PBE+D3(BJ) gives a 2D slab of Sn2TiSSe5 (#8) (1 layer) a formation energy of -0.49 eV per atom. PET-OMat-S (machine-learned potential) predicts that the Pd-Ni compound PdNi3 (#59) has a formation energy of 0.05 eV per atom. PET-MAD-S 1.6+D3(BJ) (machine-learned potential) predicts that ordered In0.5Al0.5As0.5Sb0.5 (#31) has a formation energy of -0.32 eV per atom. DFT (PBEsol) gives the platinum germanide PtGe2 (#58) a formation energy of -0.39 eV per atom. DFT-LDA gives layered MoLiO2 (#166) (remark: doubtful: it includes the strain energy of another functional's geometry) a formation energy of -2.26 eV per atom. In experiments on SnSe (Pnma), the formation enthalpy is -21.7 kcal/mol (298 K, hot-zone calorimetry). PET-MAD-S 1.6 (machine-learned potential) gives rock salt SnSe (#225) a formation energy of -0.42 eV per atom. DFT (PBE) gives ordered Hf0.5Zr0.5O2 (#11) a formation energy of -3.41 eV per atom. DFT (PBE) gives ordered Ga0.5Al0.5P0.5Sb0.5 (#160) a formation energy of -0.23 eV per atom. PBE+D4 gives the aluminum indium gallium arsenide AlIn7Ga4As12 (#1) (remark: doubtful: it includes the strain energy of another functional's geometry) a formation energy of -0.19 eV per atom. DFT (PBE) predicts that Cd5MgSSe2Te3 (#8) has a formation energy of -0.60 eV per atom. AM05 predicts that SnGeSc4Te8 (C222) (remark: doubtful: it includes the strain energy of another functional's geometry) has a formation energy of -0.81 eV per atom. In the lab, HfSi (Pnma) shows a formation enthalpy of -142 kJ/mol (298 K). DFT (PBEsol) gives FeB-type HfSi a formation energy of -0.90 eV per atom. DFT (PBE) predicts that ordered Si0.75Ge0.25 (#9) has a formation energy of 0.17 eV per atom. PET-OMat-S (machine-learned potential) predicts that the Pt-Fe-Co-Ni compound PtFeCoNi5 (#71) has a formation energy of -0.06 eV per atom. PBE+D3(BJ) predicts that a 2D slab of ordered BiOCl0.5Br0.5 (#11) (1 layer) has a formation energy of -1.30 eV per atom. DFT (PBE) predicts that ordered Si0.5Ge0.5 (#186) (remark: doubtful: it includes the strain energy of another functional's geometry) has a formation energy of 0.04 eV per atom.